{"formula": "PtCuZn3Sn2", "sg": "P63/mmc", "xc": "r²SCAN", "unit cell dimension a [Å]": 4.301, "c [Å]": 15.37}
{"formula": "weberite (AlMgNa2F7)", "case": "S_F defect (next to 1 Al), on 1 of 28 sublattice sites", "xc": "vdW-DF-cx", "remark": "doubtful: it includes the strain energy of another functional's geometry", "substitution energy [eV]": 5.85}
{"formula": "K2H2SSe", "sg": "P-1, triclinic", "xc": "GGA-PBEsol", "effective mass of electrons [m_e]": 0.36}
{"formula": "ZnPt4La", "sg": "F-43m, cubic", "case": "Ag_Pt defect, on 1 of 16 sublattice sites", "xc": "GGA-PBEsol", "remark": "doubtful: this method may have relaxed the cell to another structure than the given one", "density of electronic states g(E) within roughly 0.4 eV on either side of the Fermi level [states/eV per atom]": 0.370}
{"formula": "Ga3NPAs", "sg": "P3m1", "case": "neutral As vacancy (site 1 of 2), 36-atom cell", "xc": "DFT-LDA", "maximum local spin moment [μ_B]": 0.299}
{"formula": "IrCuGeS4", "sg": "Imma, orthorhombic", "case": "V_Ge^{0} defect, 28-site supercell, all Δμ = 0 relative to the elemental phases", "xc": "HSE", "remark": "doubtful: it includes the strain energy of another functional's geometry", "E_f [eV]": 5.01}
{"formula": "Cu3MgBa2As4", "sg": "P-4m2, tetragonal", "case": "V_Cu^{0} defect (4-fold site), 30-site supercell, all Δμ = 0 relative to the elemental phases", "xc": "r²SCAN", "E_f [eV]": 0.43}
{"formula": "Ta7W", "sg": "P-4m2", "xc": "revTPSS", "density of electronic states g(E) within roughly 0.4 eV on either side of the Fermi level [states/eV per atom]": 1.036}
{"formula": "Hf4SiP (101) surface", "sg": "P4/mcc, tetragonal", "case": "8.1 Å thick film", "xc": "BLYP", "WF [eV]": 2.77}
{"formula": "Mn2PrGe2 (100) surface", "sg": "I4/mmm, tetragonal", "case": "3.9 Å thick film", "xc": "GGA-PBEsol", "mean nearest-neighbour distance [Å]": 2.520, "distance between the top and bottom atomic planes of the slab [Å]": 2.554, "shortest interatomic contact [Å]": 2.394}
{"formula": "Zn2CaRb2Se4", "sg": "C2/m, monoclinic", "xc": "SevenNet-0 (machine-learned potential)", "formation energy [eV/atom]": -1.21}
{"formula": "LuYCl2F4", "sg": "I4/mmm, tetragonal", "xc": "GGA-PBEsol", "effective mass of electrons [m_e]": 1.00}
{"formula": "chalcopyrite ZnGeAs2", "sg": "I-42d", "case": "Cr substituting for Ge, 1 in 8", "xc": "DFT-LDA", "remark": "doubtful: it includes the strain energy of another functional's geometry", "substitution energy [eV]": 1.58}
{"formula": "Ga3In2P2Sb3 (010) surface", "sg": "Cm, monoclinic", "case": "8.5 Å thick film", "xc": "HSE", "calculated bandgap [eV]": 1.51}
{"formula": "Ni3Se4O10Cl2", "sg": "C2/m, monoclinic", "case": "Fe_Ni defect (site 1 of 2), Fe doping level: 16.7%", "xc": "HSE", "remark": "not the ground state", "calculated largest eigenvalue gap in the neighborhood of the Fermi level [eV]": 3.320, "calculated energy gap between occupied and unoccupied states [eV]": 3.320, "total spin magnetic moment of the cell [μ_B]": 14, "maximum local spin moment [μ_B]": 3.627}
{"formula": "NiSeO3 (100) surface", "sg": "Pnma, orthorhombic", "case": "8.8 Å thick film", "xc": "HSE", "remark": "not the ground state", "mean nearest-neighbour distance [Å]": 1.777, "distance between the top and bottom atomic planes of the slab [Å]": 7.846, "shortest interatomic contact [Å]": 1.699}
{"formula": "Ta2W2S3Se5", "sg": "Pm", "case": "neutral W vacancy (next to 1 S and 5 Se), 24-atom cell, from the pure elements", "xc": "TM", "remark": "doubtful: it includes the strain energy of another functional's geometry", "E_f [eV]": 4.81}
{"formula": "GaTi3", "sg": "Pm-3m, cubic", "xc": "r²SCAN", "density of electronic states g(E) within roughly 0.2 eV on either side of the Fermi level [states/eV per atom]": 0.944}
{"formula": "Cd6HgMgS4Se4", "sg": "Pm, monoclinic", "xc": "WC", "remark": "doubtful: it includes the strain energy of another functional's geometry", "formation energy [eV/atom]": -0.65}
{"formula": "LiNbO3-type NiTiO3", "xc": "PBEsol+DMFT", "remark": "not the ground state", "highest long-lived on-site d-electron moment in the paramagnetic (PM) phase [μ_B]": 1.847, "largest instantaneous d-shell moment m_inst [μ_B]": 1.892}
{"formula": "Ag2CaGeSi", "sg": "I4mm, tetragonal", "xc": "SevenNet-l3i5 (machine-learned potential)", "compression modulus [GPa]": 71}
{"formula": "In3Au", "case": "(100)-oriented film, ~10 Å thick", "xc": "HSE", "calculated bandgap [eV]": 0.00}
{"formula": "Y5Te (110) surface", "sg": "P4/mmm, tetragonal", "case": "10.7 Å thick film", "xc": "DFT-LDA", "WF [eV]": 2.55}
{"formula": "Al5Co2Rh3", "sg": "P2/m, monoclinic", "xc": "PET-OMat-S (machine-learned potential)", "formation energy [eV/atom]": -0.88}